Computed values

With r2SCAN on HSE06 geometries, we obtain for a La dopant on a Hf site (LaHf) in monoclinic hafnium oxide (charge +2, spin 3/2, about C1 symmetry, nucleus: O with 3 Hf at 2.09 to 2.24 Å and 1 O at 2.31 Å, 5.25 Å from the atom with the most spin) (remark: a lower, rearranged state exists; in a test radical the isotropic part was over 25% off the all-electron value) an isotropic ¹⁷O hyperfine coupling a of -22.7 MHz and an axial ¹⁷O hyperfine coupling b (A∥ = a + 2b) of -20.9 MHz.
Calculations on C on Si's site next to Ge on Si's site in α-quartz SiO2 (P3221) (charge -1, spin 1/2, about C1 symmetry, nucleus: O with 1 Si at 1.58 Å and 1 Ge at 1.80 Å, 1.8 Å from the atom with the most spin) with r2SCAN on HSE06 geometries (remark: this charge is never the stable one; in a test radical the isotropic part was over 25% off the all-electron value) yield an isotropic ¹⁷O hyperfine coupling a of -65.7 MHz and an axial ¹⁷O hyperfine coupling b (A∥ = a + 2b) of -4.03 MHz.